Simulation summary

Crystal, System, Method, Remark, net growth per cycle of rhodium at a deposition temperature of 400 °C [atoms/nm²]
"ABC-type thermal ALD of Rh on Rh(111) (A = RhCl₃, B = O₂, C = CH₃OH)", "doses: 10 Pa for 2 s then 100 Pa for 10 s then 100 Pa for 10 s, with 5 s purges", a mean-field microkinetic model on RPBE//rev-vdW-DF2 (worse than guessing on published processes), "this model missed its lab check; unlimited, CVD-like growth from an endless supply of gas; the outcome rests on a by-product's vapour pressure, which is very unsure", 140